Compound	System	Theory	Remark	Result
amorphous InGaZnO4 with a low mass density of 5.24 g cm⁻³	O atom (bonded to 1 In and 2 Ga; 3.96 Å from the defect) at an O vacancy holding two H (charge +2; as one H on metal and a hydroxyl; the missing O was bonded to 2 Ga and 1 Zn; nearest metals Ga at 1.9 Å, Ga at 1.9 Å, Zn at 2.6 Å, In at 3.6 Å and Ga at 3.8 Å)	HSE06 on r2SCAN geometries	such values missed their lab check; a learned potential made the glass	quadrupole coupling C_Q of ¹⁷O 5.69 MHz
amorphous SiO2 bearing 4.1 OH per nm², with adsorbed SiH3(NiPr2)	coverage 0.69 per nm², reacted: split into SiC6H16N (on O) and H (on Si), 1 Si-H bond opened	rev-vdW-DF2//r2SCAN+rVV10	the same calculation in r2SCAN+rVV10 missed its lab check; one small patch, and a learned potential made the glass; the surface is metastable, as it has a lower form; other products may be lower	reactive adsorption energy from the gas (negative if exothermic) -1.61 eV
CH3C(CH)CHC(C)CH2 adsorbate on Ru(10-15)	-	r2SCAN+rVV10//rev-vdW-DF2	the same calculation in rev-vdW-DF2 missed its lab check	formation energy (against CH4(g) and H2(g)) 5.20 eV
a rearranged form of bare monoclinic HfO2(001), after replacing 0.9 O per nm² by 2 Cl each	1.05 nm² cell	r2SCAN+rVV10	-	number of broken back bonds in the cell 0.0
silicon (100) surface, 2×1 dimer reconstruction, with one hydrogen atom on each dimer atom	reaction Si-H* + Ru(cymene)(chd) → Si-Ru(cymene)(chd·H)* (Ru(cymene)(chd) = (1,3-cyclohexadiene)(p-cymene)ruthenium), slab cell with a surface area of 1.18 nm²	r2SCAN+rVV10	this method missed its lab check on barriers; a lower path may exist; crowded by its periodic images; the saddle covers only part of the step	activation barrier (from the adsorbed state) 1.47 eV
elementary step CH3N(C)CH2CO* + * → CH3N(C)CH2* + CO* on Ni(111)	-	rev-vdW-DF2	not checked against measurements	reaction energy (each species adsorbed separately) -0.40 eV
the reaction Al(CH3)2ClI* → Al(CH3)2Cl* + I* on Al-terminated Al3Ti(110)	-	harmonic transition-state theory on rev-vdW-DF2	this method missed its lab check on barriers; an adsorbate has partly split	log10 of the backward rate constant in s⁻¹ (300 °C, per site at unit coverages) 7.9
an isolated pair of neutral O and Rh atoms	lowest electronic state found, head-on collision, by centre-of-mass energy	scalar-relativistic Hartree-Fock	not checked against measurements	distance of closest approach (at 3 eV) 1.409 Å; distance of closest approach (at 10 eV) 1.241 Å; distance of closest approach (at 30 eV) 1.055 Å; distance of closest approach (at 100 eV) 0.830 Å; distance of closest approach (at 300 eV) 0.643 Å; distance of closest approach (at 1000 eV) 0.4468 Å